Ta5Mo4Mn (space group P4/mmm)
functional: DFT-r2SCAN
interband part of Im ε(ω) at a photon energy of 0.5 eV: 67
interband part of Im ε(ω) at a photon energy of 0.75 eV: 33
interband part of Im ε(ω) at a photon energy of 1 eV: 36
interband part of Im ε(ω) at a photon energy of 1.25 eV: 33
interband part of Im ε(ω) at a photon energy of 1.5 eV: 21
interband part of Im ε(ω) at a photon energy of 2 eV: 18

LiYCu₂As₂ (space group No. 164)
functional: DFT-r2SCAN
interband part of Im ε(ω) at a photon energy of 3 eV: 14
interband part of Im ε(ω) at a photon energy of 5 eV: 9.7

Nb₂VFe (space group No. 123)
functional: DFT-r2SCAN
interband part of Im ε(ω) at a photon energy of 3 eV: 21
interband part of Im ε(ω) at a photon energy of 5 eV: 15

CaLa₄Ga₅ (space group No. 123)
functional: DFT-r2SCAN
interband part of Im ε(ω) at a photon energy of 3 eV: 10
interband part of Im ε(ω) at a photon energy of 5 eV: 5.1